Relaxed structures from a DFT study of an O vacancy near the interface of SiO2 on Si(001) (model 3)

They can include metastable forms and reference structures, such as a clean host or a free molecule. Learned potentials proposed many of the starting structures, and made any amorphous part.

A reaction's end (H8O69Si133), relaxed in r2SCAN:
210
Lattice="10.8886 0 0 0 10.8886 0 0.5359 0.1607 30.0152" pbc="T T T"
O 2.812 8.192 0.144
O 8.316 2.71 0.236
Si 4.403 4.105 0.645
Si 1.659 7.099 0.599
Si 3.93 9.315 0.619
Si 1.29 1.277 0.713
Si 9.137 9.102 0.732
Si 7.247 1.571 0.775
Si 9.439 3.772 0.823
Si 7.451 7.377 0.752
Si 2.815 5.409 1.844
Si 5.575 8.205 1.93
Si 2.832 0.032 1.968
Si 8.323 5.519 1.953
Si 0.086 8.206 1.956
Si 5.675 2.77 2.064
Si 8.294 10.843 2.088
Si 0.038 2.607 2.168
Si 4.223 1.382 3.327
Si 1.48 4.081 3.31
Si 4.217 6.761 3.254
Si 1.45 9.565 3.337
Si 6.984 4.168 3.393
Si 9.709 6.79 3.365
Si 6.833 9.562 3.399
Si 9.622 1.262 3.513
Si 2.843 8.148 4.625
Si 2.844 2.733 4.682
Si 0.153 5.427 4.723
Si 5.55 5.465 4.715
Si 8.269 8.162 4.68
Si 5.524 0.034 4.759
Si 8.284 2.734 4.75
Si 0.135 10.84 4.808
Si 1.491 1.37 6.08
Si 6.903 1.39 6.1
Si 4.194 4.088 6.064
Si 9.67 4.071 6.087
Si 1.508 6.809 6.052
Si 6.919 6.819 6.073
Si 4.162 9.511 6.053
Si 9.617 9.49 6.101
Si 5.541 2.739 7.442
Si 2.845 5.45 7.434
Si 8.283 5.433 7.417
Si 11.004 8.136 7.422
Si 5.543 8.178 7.426
Si 2.822 10.876 7.428
Si 8.267 10.892 7.441
Si 11.011 2.708 7.451
Si 4.184 1.357 8.774
Si 9.63 1.357 8.815
Si 1.485 4.073 8.791
Si 6.915 4.091 8.793
Si 4.199 6.812 8.809
Si 9.652 6.776 8.78
Si 1.451 9.517 8.786
Si 6.891 9.542 8.797
Si 2.852 2.717 10.145
Si 11.003 5.412 10.144
Si 8.268 8.143 10.102
Si 8.247 2.72 10.166
Si 5.576 5.456 10.163
Si 2.814 8.173 10.158
Si 5.518 10.906 10.153
Si 10.988 10.866 10.16
Si 1.492 1.345 11.485
Si 6.853 1.374 11.532
Si 4.223 4.078 11.509
Si 9.614 4.092 11.511
Si 1.479 6.763 11.503
Si 6.938 6.824 11.526
Si 9.598 9.48 11.48
Si 4.162 9.554 11.525
Si 10.991 2.694 12.785
Si 10.927 8.069 12.817
Si 5.561 8.209 12.846
Si 8.177 10.807 12.805
Si 2.899 5.446 12.867
Si 8.283 5.465 12.917
Si 2.807 10.899 12.922
Si 5.534 2.758 12.953
Si 9.581 1.283 14.022
Si 1.456 4.075 14.114
Si 1.4 9.406 14.117
Si 4.298 6.835 14.236
Si 4.16 1.391 14.326
Si 6.928 4.146 14.316
Si 9.608 6.82 14.343
Si 6.848 9.532 14.306
Si 8.37 2.676 15.444
Si 10.822 10.708 15.368
Si 11.078 5.413 15.549
Si 2.833 8.168 15.491
Si 2.904 2.957 15.565
Si 5.75 5.659 15.748
Si 8.197 8.182 15.724
Si 5.547 10.963 15.708
O 1.028 0.8 16.093
Si 10.097 3.635 16.688
Si 4.054 4.513 16.747
Si 1.783 6.58 16.85
Si 7.244 1.278 16.921
Si 4.026 9.599 16.892
Si 9.325 9.809 16.945
O 2.262 2.616 17.101
Si 0.773 1.977 17.175
O 2.951 5.571 17.413
Si 6.943 7 17.365
O 8.297 0.118 17.471
H 3.103 10.468 17.679
H 4.413 3.504 17.756
H 9.713 4.034 18.046
O 6.754 2.323 18.102
O 1.105 7.334 18.126
O 9.976 9.09 18.279
Si 5.389 8.489 18.408
O 11.207 1.221 18.534
O 9.689 6.52 19.023
Si 10.693 7.791 18.953
O 5.667 4.787 19.106
Si 6.689 3.503 19.218
O 8.07 4.354 19.277
Si 8.168 6 19.273
O 5.978 9.797 19.251
H 4.752 4.663 19.376
O 4.681 7.553 19.562
Si 11.054 1.271 20.137
O 11.187 8.214 20.433
O 9.479 1.261 20.573
O 0.932 2.609 20.584
O 6.238 2.751 20.559
O 7.841 6.414 20.827
Si 5.749 10.343 20.766
O 0.841 10.824 20.777
O 4.709 0.689 20.935
O 3.56 3.053 20.884
Si 4.608 7.648 21.178
Si 4.903 2.249 21.317
O 7.171 10.87 21.288
O 1.776 4.955 21.357
Si 11.068 9.488 21.419
Si 2.052 3.345 21.473
Si 8.701 0.293 21.634
O 3.083 7.323 21.598
O 5.115 9.123 21.628
O 9.491 9.772 21.673
O 5.532 6.564 21.929
Si 7.051 6.111 22.214
Si 2.384 6.077 22.354
O 7.056 4.544 22.667
O 0.884 9.162 22.829
O 5.24 2.534 22.876
O 1.863 2.736 22.955
O 8.748 0.999 23.077
O 3.517 5.265 23.171
O 1.304 6.637 23.409
O 7.642 6.99 23.439
H 2.265 3.154 23.723
Si 6.265 3.523 23.664
Si 0.674 8.024 23.958
O 10.005 7.757 24.202
Si 8.112 1.21 24.536
O 7.258 2.586 24.525
O 5.414 4.423 24.708
Si 3.967 5.13 24.704
Si 8.589 7.236 24.727
O 7.196 10.804 24.929
O 2.813 4.172 25.332
O 1.349 8.499 25.332
O 4.039 6.583 25.384
O 8.754 5.827 25.526
O 9.347 1.398 25.561
O 8 8.386 25.714
O 5.468 8.821 25.741
H 2.769 10.552 25.769
Si 6.906 9.562 25.942
O 0.771 2.684 26.136
Si 2.128 9.406 26.424
Si 4.558 7.676 26.461
Si 2.045 3.556 26.612
Si 10.18 2.233 26.657
O 9.376 3.61 26.981
Si 8.975 5.186 26.997
O 3.27 8.437 27.084
O 3.102 2.6 27.37
O 5.258 4.161 27.434
O 6.942 10.194 27.437
O 1.087 9.96 27.535
O 1.621 4.786 27.561
O 5.409 6.844 27.572
O 5.375 1.45 27.735
O 10.174 6.03 27.718
O 7.595 5.338 27.817
O 10.39 1.216 27.907
Si 4.559 2.813 28.029
Si 6.018 5.439 28.114
Si 6.147 0.236 28.496
Si 0.582 5.521 28.555
Si 11.036 10.766 28.576
O 9.914 9.751 29.172
O 1.386 6.719 29.281
H 7.699 7.301 29.334
O 5.089 10.191 29.293
O 7.201 0.933 29.492
O 4.421 3.096 29.618
O 10.928 4.432 29.61
H 2.337 2.385 29.735
O 5.777 5.341 29.721
O 0.985 0.305 29.887

A reaction's end (H8O69Si133), relaxed in HSE06:
210
Lattice="10.8886 0 0 0 10.8886 0 0.5359 0.1607 30.0152" pbc="T T T"
O 2.829 8.185 0.176
O 8.327 2.705 0.275
Si 4.414 4.118 0.643
Si 1.673 7.095 0.625
Si 3.945 9.309 0.647
Si 1.301 1.279 0.728
Si 7.257 1.561 0.787
Si 7.477 7.379 0.804
Si 9.164 9.105 0.768
Si 9.443 3.774 0.853
Si 2.84 5.414 1.87
Si 2.835 0.021 1.989
Si 8.341 5.516 1.999
Si 0.109 8.203 1.989
Si 5.595 8.208 1.964
Si 5.684 2.771 2.066
Si 8.313 10.846 2.113
Si 0.062 2.615 2.186
Si 4.238 1.382 3.339
Si 1.508 4.083 3.335
Si 4.241 6.762 3.283
Si 6.994 4.159 3.416
Si 9.735 6.788 3.397
Si 1.471 9.559 3.371
Si 6.859 9.565 3.424
Si 9.648 1.266 3.531
Si 2.875 2.736 4.706
Si 0.186 5.43 4.75
Si 5.576 5.467 4.74
Si 2.872 8.149 4.654
Si 8.298 8.167 4.703
Si 5.549 0.042 4.774
Si 8.31 2.736 4.77
Si 0.16 10.846 4.831
Si 1.522 1.374 6.103
Si 6.935 1.389 6.119
Si 4.23 4.09 6.091
Si 9.701 4.073 6.106
Si 1.543 6.809 6.08
Si 6.949 6.823 6.094
Si 4.196 9.517 6.072
Si 9.648 9.494 6.124
Si 8.32 5.441 7.433
Si 0.151 8.141 7.442
Si 5.58 8.187 7.445
Si 2.86 10.882 7.447
Si 0.159 2.717 7.474
Si 5.588 2.744 7.465
Si 2.884 5.454 7.461
Si 8.304 10.899 7.461
Si 4.224 1.367 8.789
Si 9.672 1.361 8.836
Si 1.527 4.079 8.817
Si 6.971 4.092 8.815
Si 4.242 6.82 8.83
Si 9.69 6.78 8.798
Si 1.495 9.52 8.802
Si 6.93 9.549 8.817
Si 8.31 8.149 10.116
Si 2.898 2.721 10.169
Si 8.318 2.737 10.201
Si 11.049 5.427 10.164
Si 5.621 5.452 10.171
Si 2.857 8.182 10.18
Si 5.564 10.927 10.165
Si 11.041 10.874 10.172
Si 1.546 1.342 11.512
Si 6.893 1.407 11.543
Si 4.265 4.092 11.531
Si 1.518 6.774 11.529
Si 6.988 6.807 11.526
Si 9.65 9.491 11.481
Si 4.205 9.578 11.531
Si 9.712 4.089 11.56
Si 10.981 8.098 12.839
Si 5.591 8.193 12.807
Si 8.242 10.845 12.778
Si 11.115 2.708 12.86
Si 2.93 5.448 12.893
Si 8.353 5.463 12.922
Si 5.58 2.787 12.983
Si 2.865 10.916 12.958
Si 9.641 1.307 14.027
Si 4.302 6.865 14.22
Si 1.451 9.428 14.161
Si 6.912 9.513 14.199
Si 1.624 4.041 14.251
Si 6.995 4.17 14.334
Si 9.69 6.801 14.342
Si 4.219 1.415 14.37
Si 10.886 10.763 15.391
Si 8.417 2.67 15.466
Si 2.847 8.151 15.543
Si 11.141 5.379 15.58
Si 8.255 8.213 15.62
Si 5.614 10.889 15.597
Si 5.772 5.735 15.681
Si 3.109 2.962 15.82
O 1.034 0.9 16.137
Si 7.249 1.182 16.834
Si 10.092 3.665 16.761
Si 4.017 9.689 16.841
Si 1.851 6.5 16.904
Si 9.372 9.789 16.884
Si 4.371 4.514 17.008
Si 6.865 7.209 17.229
Si 0.799 2.041 17.258
O 2.324 2.617 17.274
O 8.324 10.954 17.422
O 3.092 5.549 17.456
H 3.091 10.657 17.485
O 6.568 2.135 17.97
H 9.602 4.052 18.098
O 1.062 7.119 18.197
O 10.006 8.971 18.16
Si 5.356 8.642 18.38
O 11.17 1.301 18.596
Si 6.015 3.546 18.593
O 7.311 4.549 18.788
O 9.491 6.428 18.878
Si 10.584 7.638 18.893
Si 7.893 6.059 19.068
H 3.473 5.724 19.287
O 6.012 9.873 19.26
O 4.665 7.679 19.511
O 4.026 5.296 19.947
O 5.523 3.117 20.067
Si 10.833 1.245 20.167
H 3.568 4.481 20.171
O 10.992 8.1 20.389
O 9.24 1.16 20.494
O 4.569 0.762 20.715
O 7.687 6.332 20.669
Si 5.604 10.415 20.739
O 0.608 10.76 20.727
O 0.523 2.598 20.808
O 3.103 2.905 21.036
Si 4.608 2.321 21.113
Si 4.512 7.692 21.133
Si 10.848 9.402 21.336
O 6.958 10.944 21.425
O 1.527 4.958 21.481
O 2.991 7.324 21.549
O 9.257 9.656 21.546
Si 8.536 0.214 21.617
O 4.88 9.225 21.557
Si 1.662 3.334 21.666
O 5.524 6.765 21.974
Si 6.995 6.136 22.126
Si 2.31 6.093 22.348
O 5.224 2.543 22.588
O 6.94 4.569 22.553
O 0.687 9.141 22.74
O 8.789 0.848 23.073
O 3.458 5.257 23.119
O 1.464 2.831 23.176
O 7.749 6.925 23.329
Si 6.186 3.48 23.489
O 1.33 6.708 23.468
H 1.914 3.273 23.902
Si 0.637 8.082 23.951
O 7.198 2.525 24.302
O 10.012 7.747 24.313
Si 8.086 1.186 24.478
O 5.308 4.267 24.6
Si 3.926 5.088 24.642
Si 8.566 7.203 24.696
O 7.165 10.81 24.945
O 1.358 8.706 25.233
O 2.737 4.208 25.323
O 4.11 6.526 25.332
O 9.288 1.476 25.517
O 8.71 5.812 25.53
O 7.905 8.351 25.639
O 5.407 8.835 25.754
Si 6.859 9.553 25.929
H 2.877 10.603 25.921
O 0.755 2.69 26.186
Si 4.535 7.637 26.43
Si 2.146 9.44 26.434
Si 10.144 2.237 26.646
Si 2.035 3.567 26.631
O 9.355 3.615 27.001
Si 8.972 5.194 27.002
O 3.206 8.342 27.029
O 3.132 2.626 27.345
O 5.315 4.147 27.426
O 6.92 10.172 27.434
O 1.632 4.776 27.61
O 5.389 6.829 27.555
O 1.091 9.948 27.555
O 10.193 6.025 27.702
O 5.378 1.442 27.767
O 7.609 5.378 27.844
O 10.334 1.166 27.854
Si 4.582 2.822 28.025
Si 6.027 5.446 28.113
Si 6.158 0.223 28.51
Si 0.58 5.524 28.575
Si 11.026 10.765 28.571
O 9.936 9.742 29.208
O 1.384 6.71 29.32
O 5.109 10.187 29.329
H 7.732 7.29 29.388
O 7.22 0.918 29.502
O 4.422 3.127 29.607
O 10.903 4.452 29.632
O 5.775 5.355 29.717
H 2.403 2.386 29.782
O 0.968 0.367 29.862

A reaction's end (H8O69Si133), relaxed in HSE06:
210
Lattice="10.8886 0 0 0 10.8886 0 0.5359 0.1607 30.0152" pbc="T T T"
O 2.82 8.183 0.177
O 8.315 2.709 0.272
Si 1.669 7.091 0.627
Si 3.936 9.307 0.648
Si 1.295 1.268 0.73
Si 4.411 4.112 0.657
Si 7.249 1.567 0.798
Si 7.462 7.375 0.79
Si 9.149 9.102 0.757
Si 9.438 3.768 0.853
Si 2.829 5.41 1.869
Si 2.827 0.018 1.99
Si 8.326 5.513 1.985
Si 0.092 8.198 1.978
Si 5.581 8.201 1.956
Si 5.672 2.765 2.077
Si 8.298 10.839 2.109
Si 0.045 2.599 2.183
Si 4.221 1.377 3.34
Si 1.486 4.076 3.322
Si 4.223 6.759 3.277
Si 6.98 4.162 3.41
Si 9.713 6.786 3.385
Si 1.45 9.556 3.359
Si 6.838 9.56 3.416
Si 9.627 1.258 3.529
Si 2.846 8.143 4.64
Si 2.845 2.728 4.693
Si 0.159 5.421 4.734
Si 5.552 5.46 4.731
Si 8.271 8.158 4.691
Si 5.524 0.032 4.768
Si 8.284 2.73 4.76
Si 0.136 10.835 4.821
Si 1.492 1.367 6.088
Si 6.904 1.387 6.106
Si 4.193 4.084 6.072
Si 9.672 4.068 6.092
Si 1.51 6.804 6.061
Si 6.921 6.816 6.082
Si 4.163 9.509 6.06
Si 9.616 9.487 6.109
Si 5.541 2.735 7.443
Si 2.845 5.445 7.438
Si 8.286 5.429 7.418
Si 11.004 8.131 7.423
Si 5.543 8.175 7.429
Si 2.823 10.872 7.431
Si 8.266 10.889 7.442
Si 11.01 2.705 7.453
Si 4.184 1.354 8.771
Si 9.628 1.354 8.812
Si 1.483 4.071 8.789
Si 6.914 4.088 8.788
Si 4.198 6.809 8.806
Si 9.652 6.774 8.777
Si 1.45 9.514 8.781
Si 6.891 9.539 8.795
Si 2.851 2.715 10.136
Si 11.001 5.412 10.137
Si 8.267 8.14 10.094
Si 2.811 8.169 10.15
Si 5.518 10.904 10.147
Si 10.986 10.862 10.15
Si 8.244 2.716 10.158
Si 5.576 5.453 10.154
Si 1.49 1.341 11.469
Si 6.851 1.371 11.525
Si 4.222 4.075 11.495
Si 9.608 4.091 11.495
Si 1.477 6.761 11.495
Si 6.934 6.822 11.512
Si 9.597 9.478 11.467
Si 4.158 9.552 11.511
Si 10.986 2.692 12.758
Si 10.925 8.071 12.804
Si 5.555 8.205 12.826
Si 8.176 10.801 12.791
Si 5.528 2.754 12.938
Si 2.9 5.444 12.85
Si 8.277 5.462 12.897
Si 2.804 10.897 12.902
Si 9.581 1.285 13.999
Si 1.45 4.071 14.082
Si 1.399 9.412 14.102
Si 4.295 6.834 14.218
Si 4.154 1.385 14.306
Si 6.919 4.147 14.294
Si 9.597 6.819 14.316
Si 6.84 9.525 14.284
Si 10.813 10.707 15.347
Si 8.364 2.675 15.41
Si 2.889 2.95 15.535
Si 11.073 5.412 15.504
Si 2.833 8.17 15.47
Si 5.74 5.656 15.728
Si 8.176 8.164 15.7
Si 5.543 10.956 15.683
O 1 0.776 16.118
Si 10.089 3.641 16.642
Si 4.035 4.509 16.714
Si 1.769 6.578 16.81
Si 7.241 1.274 16.886
Si 4.032 9.591 16.877
Si 9.306 9.795 16.902
O 2.248 2.614 17.066
Si 0.758 1.986 17.161
O 8.289 0.11 17.423
O 2.934 5.571 17.367
Si 6.933 6.986 17.352
H 4.382 3.51 17.737
H 3.11 10.465 17.654
H 9.694 4.061 17.989
O 6.758 2.316 18.07
O 1.08 7.319 18.083
O 9.966 9.079 18.227
Si 5.391 8.483 18.401
O 11.188 1.285 18.543
Si 10.682 7.793 18.918
O 5.689 4.793 19.023
O 9.675 6.53 19.019
Si 6.691 3.503 19.175
O 8.078 4.343 19.248
O 5.982 9.79 19.238
H 4.778 4.693 19.306
Si 8.163 5.988 19.26
O 4.694 7.553 19.564
Si 11.036 1.302 20.143
O 11.195 8.24 20.382
O 6.2 2.783 20.516
O 9.465 1.281 20.587
O 0.904 2.632 20.619
Si 5.744 10.354 20.742
O 7.833 6.383 20.816
O 0.824 10.846 20.756
O 4.705 0.7 20.886
O 3.531 3.049 20.888
Si 4.617 7.663 21.178
Si 4.886 2.256 21.286
O 7.16 10.887 21.271
O 1.773 4.966 21.382
Si 11.056 9.501 21.377
Si 2.037 3.357 21.495
Si 8.692 0.289 21.623
O 3.096 7.324 21.594
O 5.102 9.147 21.612
O 9.476 9.767 21.617
O 5.553 6.605 21.947
Si 7.06 6.112 22.216
Si 2.389 6.095 22.363
O 7.03 4.548 22.672
O 5.241 2.521 22.841
O 0.86 9.176 22.791
O 1.858 2.751 22.976
O 8.749 0.946 23.086
O 3.516 5.286 23.187
O 1.311 6.673 23.406
O 7.691 6.973 23.432
Si 6.249 3.506 23.648
H 2.233 3.182 23.747
Si 0.68 8.062 23.945
O 10.023 7.786 24.233
Si 8.111 1.199 24.536
O 7.252 2.568 24.49
O 5.385 4.372 24.706
Si 3.962 5.121 24.715
Si 8.609 7.243 24.735
O 7.195 10.807 24.96
O 2.789 4.191 25.343
O 1.38 8.57 25.291
O 4.072 6.565 25.402
O 8.783 5.843 25.544
O 9.345 1.42 25.551
O 7.992 8.386 25.709
O 5.468 8.816 25.77
H 2.808 10.585 25.836
Si 6.904 9.56 25.962
O 0.775 2.68 26.161
Si 2.141 9.423 26.433
Si 4.561 7.666 26.48
Si 2.046 3.557 26.629
Si 10.178 2.233 26.66
O 9.382 3.613 26.989
Si 8.99 5.191 27.01
O 3.259 8.418 27.079
O 3.121 2.612 27.37
O 5.289 4.153 27.452
O 1.081 9.948 27.539
O 6.934 10.19 27.458
O 1.62 4.77 27.594
O 5.405 6.837 27.597
O 10.186 6.023 27.743
O 5.373 1.447 27.774
O 7.606 5.354 27.82
O 10.375 1.195 27.894
Si 4.57 2.82 28.045
Si 6.032 5.438 28.13
Si 6.15 0.232 28.524
Si 0.587 5.511 28.585
Si 11.035 10.76 28.579
O 9.927 9.746 29.2
O 1.398 6.699 29.315
O 5.1 10.188 29.33
H 7.714 7.291 29.374
O 7.206 0.928 29.516
O 4.41 3.12 29.627
O 10.922 4.434 29.643
O 5.797 5.336 29.735
H 2.376 2.376 29.774
O 0.99 0.322 29.876
